Simulation summary

According to r2SCAN meta-GGA, the Ge(P) defect (site 2 of 5) in In₅AlP₅Sb (P3m1) (1 in 15) (remark: doubtful: the moment doesn't fit the electron count, so bands are partly filled on this k-mesh) has a net spin moment of the cell of 0.556 μB and a largest spin moment on one atom of 0.048 μB.
According to r2SCAN meta-GGA, the Si(P) defect in cristobalite-type PNO (I2₁2₁2₁) (1 in 12) has a net spin moment of the cell of 1 μB and a largest spin moment on one atom of 0.274 μB.
At the SOGGA11 level, the Mnᵢ⁰ defect in MnI₄ (P1̄) (30-atom cell) shows a net spin moment of the cell of 25 μB and a largest spin moment on one atom of 4.062 μB.
According to r2SCAN meta-GGA, the As(S) defect in Be₃ZnS₂Se₂ (Cmm2) (1 in 8) has a net spin moment of the cell of 1 μB and a largest spin moment on one atom of 0.256 μB.
At the MVS level, Fe substituting for Co in Hf3RhCo2 (P4/mmm) (1 in 8) (remark: doubtful) shows a net spin moment of the cell of 9.222 μB and a largest spin moment on one atom of 1.616 μB.
According to BEEF-vdW, the Vac(F)⁰ defect (site 1 of 3) in AgCu₄F₈ (C2/m) (26-atom cell) has a net spin moment of the cell of 4.7 μB and a largest spin moment on one atom of 0.662 μB.
At the r²SCAN+D3(BJ)-ATM level, the Vac(O)⁰ defect (3-fold site) in ScHf₂NbO₈ (I4̄) (24-atom cell) shows a net spin moment of the cell of 0.000 μB and a largest spin moment on one atom of 0.528 μB.
According to r²SCAN+D3(BJ)-ATM, the Ti(In) defect (next to 3 As and 1 P) in In₄Ga₃P₃As₄ (Cm) (1 in 12) (remark: doubtful: the moment doesn't fit the electron count, so bands are partly filled on this k-mesh) has a net spin moment of the cell of 0.778 μB and a largest spin moment on one atom of 0.611 μB.
According to BEEF-vdW, the Pb(Ge) defect in Li₂VGeO₅ (P4/nmm) (1 in 4) has a net spin moment of the cell of 1.999 μB and a largest spin moment on one atom of 0.499 μB.
According to TM, W substituting for Zr in cubic BaZrO3 (Pm-3m) (1 in 8) has a net spin moment of the cell of 2 μB and a largest spin moment on one atom of 1.189 μB.
At the HLE16 level, the Sn(Sb)⁰ defect in ordered CdSnAs₁.₅Sb₀.₅ (C2) (32-atom cell) (remark: doubtful) shows a net spin moment of the cell of 1.007 μB.
According to r²SCAN+rVV10, the Ti(Mn) defect in magnesium manganese(III) oxide (MgMn₂O₄) (Fddd) (1 in 8) has a net spin moment of the cell of 3 μB and a largest spin moment on one atom of 4.175 μB.
According to MS0, the Li(Si)⁰ defect in NaLiSiH₆ (P312) (72-atom cell) (remark: doubtful) has a net spin moment of the cell of 0.296 μB and a largest spin moment on one atom of 0.010 μB.
At the HSE06 hybrid DFT level, a neutral Ag vacancy in Ag2Cr3TaS8 (R-3m) (28-atom cell) shows a net spin moment of the cell of 17.11 μB and a largest spin moment on one atom of 2.958 μB.
At the r2SCAN meta-GGA level, the Ag(V) defect in TaVO₅ (Pnma) (1 in 4) shows a net spin moment of the cell of 2 μB and a largest spin moment on one atom of 0.435 μB.
According to r2SCAN meta-GGA, Si substituting for Ga in ScGaAl2N4 (Cmmm) (1 in 4) (remark: doubtful) has a net spin moment of the cell of 0.403 μB and a largest spin moment on one atom of 0.132 μB.
According to r²SCAN+D3(BJ)-ATM, the H(O) defect (site 4 of 8) in silicon(IV) oxide (SiO₂) (C2/m) (1 in 24) has a net spin moment of the cell of 1 μB and a largest spin moment on one atom of 0.069 μB.
At the DFT (PBEsol) level, the P(O) defect in magnesium orthogermanate (Mg₂GeO₄) (Fd3̄m) (1 in 32) shows a net spin moment of the cell of 1 μB and a largest spin moment on one atom of 0.370 μB.
At the r²SCAN+rVV10 level, the Ta(Se) defect (site 1 of 2) in γ-gallium monoselenide (R3m) (7.14% Ta) shows a net spin moment of the cell of 1 μB and a largest spin moment on one atom of 0.780 μB.
At the mBJ level, the Na(Sr) defect (3-fold site) in Sr₇H₁₂Cl₂ (P6̄) (1 in 14) shows a net spin moment of the cell of 1 μB and a largest spin moment on one atom of 0.041 μB.
According to DFT (PBEsol), the Sb(Al) defect in Mn₂CoAl (F4̄3m) (12.5% Sb) (remark: doubtful) has a net spin moment of the cell of 18 μB and a largest spin moment on one atom of 2.535 μB.
According to r2SCAN meta-GGA, the Vac(Cs)⁰ defect in CsRbPtC₂ (P3m1) (30-atom cell) has a net spin moment of the cell of 1 μB and a largest spin moment on one atom of 0.094 μB.
At the WC level, the Mgᵢ⁰ defect in MgInBi (F4̄3m) (24-atom cell) (remark: doubtful) shows a net spin moment of the cell of 0.380 μB and a largest spin moment on one atom of 0.012 μB.
According to r²SCAN+rVV10, the Co(Cu) defect in delafossite copper aluminum dioxide (R3̄m) (1 in 16) has a net spin moment of the cell of 2 μB and a largest spin moment on one atom of 1.885 μB.